Computed values

Within DFT (r2SCAN), a (010) slab of mohite (dicopper tin trisulfide) (5.8 Å thick film) is found to have an average distance from each atom to its closest neighbor of 2.283 Å, a distance between the top and bottom atomic planes of the slab of 4.185 Å and a shortest nearest-neighbor distance of 2.239 Å.
A (110) thin film of indium(III) phosphide (ca. 8 Å thick, outermost phosphorus exchanged for nitrogen) was studied in BLYP, where its CBM depth below vacuum equals 4.29 eV.
Fe substituting for Pt in PtCuAl3 (P3m1) (under +2% of biaxial strain in the (0001) plane, 1 in 9) was studied in DFT (PBEsol), where its electronic density of states near the Fermi level (within about 0.4 eV) equals 0.228 states/eV per atom.
Within MACE-MPA-0+D3(BJ) (machine-learned potential), orthorhombic ordered Hf0.5Ti0.5O2 (Pmc21, No. 26) is found to have a mean atomic volume of 18.9 Å3/atom.
The neutral point defect V_{Al} in trigonal ordered Ga0.5Al0.5N (P3m1, No. 156) (36-site supercell) was studied in PBE+D3(BJ), where its total magnetic moment per cell equals 3 Bohr magnetons and its maximum local spin moment equals 0.240 Bohr magnetons.
Within DFT (PBEsol), orthorhombic HfNiSi2 (Pmn21, No. 31) (remark: doubtful: it includes the strain energy of another functional's geometry) is found to have a formation energy per atom of -0.65 eV per atom.
Within DFT (PBE), a (010) slab of orthorhombic silicon dioxide (Pna21, No. 33) (10.7 Å thick film) is found to have an E_vac − E_VBM of 8.05 eV. In experiments on SiO2 (amorphous), the ionisation energy is 9.4 eV.
A (010) slab of orthorhombic niobia (Pmmn, No. 59) (19.3 Å thick film) was studied in DFT (LDA) (remark: doubtful: it includes the strain energy of another functional's geometry), where its surface energy σ equals 0.99 J m-2.